First-principles data

Formula & Space group & Case & Functional & Remark & Ionisation energy [eV] \\
\hline
Cu3NbSe2S2 & Cmm2 & (110) surface & DFT (r2SCAN) & - & 4.8 \\
monoclinic sodium lead sulfide (Na₂Pb₃S₄) & C2/m & (31-2) surface & r2SCAN+rVV10 & - & 4.5 \\
ScV3O9 & C2/c & (10-1) surface & DFT (r2SCAN) & - & 8.2 \\
monoclinic rubidium mercury tin sulfide (Rb₂HgSnS₄) & C2 & (100) surface & DFT (r2SCAN) & - & 5.9 \\
monoclinic calcium gallium phosphide (Ca₃Ga₂P₄) & C2/c & (10-1) surface & DFT (r2SCAN) & - & 4.1 \\
2H-CuScO₂(10-10) & P6₃/mmc & - & DFT-PBEsol & - & 5.0 \\
Hg2ZnTe3 & Imm2 & (010) surface & r2SCAN+rVV10 & - & 5.2 \\
trigonal magnesium niobium oxide (Mg₄Nb₂O₉) & P-3c1 & (0001) surface & DFT (r2SCAN) & - & 5.7 \\
monoclinic Y₂Ge₂O₇(101) & P2₁/m & - & DFT (r2SCAN) & - & 7.1 \\
orthorhombic CdGaON(010) & Pca2₁ & - & r2SCAN+rVV10 & - & 5.1 \\
norsethite BaMg(CO₃)₂(01-18) & R-3c & - & r2SCAN+rVV10 & - & 6.1 \\
rhombohedral sodium scandium selenide (NaScSe₂) & R-3m & (10-14) surface & r2SCAN+rVV10 & - & 5.2 \\
trigonal Sr₃Ga₃Ge₂TaO₁₄(10-10) & P321 & - & DFT (r2SCAN) & - & 6.3 \\
tetragonal Sr₄As₂O(001) & I4/mmm & - & r2SCAN+rVV10 & - & 3.2 \\
NiTeO3 & Pnma & (001) surface & r2SCAN+U+rVV10 & - & 5.9 \\
trigonal manganese chloride (MnCl₂) & P-3m1 & (0001) surface & DFT (r2SCAN) & - & 7.0 \\
tetragonal ordered InAs₀.₂P₀.₈(210) & I-4 & - & r2SCAN+rVV10 & - & 5.3 \\
Sm3GaO6 & Cmc21 & (110) surface & DFT (r2SCAN) & 4f levels left out & 5.3 \\
monoclinic BiHgO₂Cl(100) & P2₁/m & - & r2SCAN+rVV10 & - & 6.8 \\
monoclinic RbYMnWO₆(001) & P2₁ & - & r2SCAN+U+rVV10 & - & 2.3 \\
monoclinic SiTeS(100) & P2₁/c & - & DFT (r2SCAN) & - & 5.9 \\
columbite MnNb₂O₆(010) & - & - & DFT (r2SCAN) & - & 5.8 \\
Mg4TiN4 & Cmcm & (110) surface & DFT (r2SCAN) & - & 3.5 \\
Li2HgSiSe4 & I-42m & (101) surface & DFT (r2SCAN) & - & 5.1 \\